Computed values

| Compound | Space group | System | Functional | Theoretical minimum direct band gap [eV] | experiment |
|---|---|---|---|---|---|
| rock-salt SnSe | Fm-3m | (001) surface, 9.0 Å film | DFT-r2SCAN | 0.473 | bulk SnSe (Pnma): smallest direct gap 1.3 eV |
| GaN | - | (10-10) film, about 11 Å thick | DFT-PBEsol | 1.573 | - |
| MgZnF4 | - | (100) film, about 13 Å thick ({110} on the underlying tetragonal axes) | DFT-PBE | 4.453 | - |
| Ba1 S3 Se1(100) surface | P21/m | d_slab = 5.4 Å | DFT-PBEsol | 1.478 | - |
| Ca1 Ge1 N2(110) surface | I-42d | d_slab = 3.8 Å | PBEsol+D3(BJ) | 1.663 | - |
| ordered W0.5Mo0.5S0.5Te1.5 | Pmc21 | atomically thin sheet, 2 ML | PBE0@PBE | 1.928 | - |
| O2 Ti1 | - | (100)-cut slab, thickness ≈ 9 Å | HSEsol | 3.926 | - |
| In2AlAsSb2 | Imm2 | (010) surface, 6.6 Å film | DFT-r2SCAN | 0.868 | - |